formula	symmetry	theory	computed direct band gap [eV]
Rb2TaNbO6	P4/mmm	GGA-PBEsol	1.878
RbKH2	P4/mmm	PBE0	4.573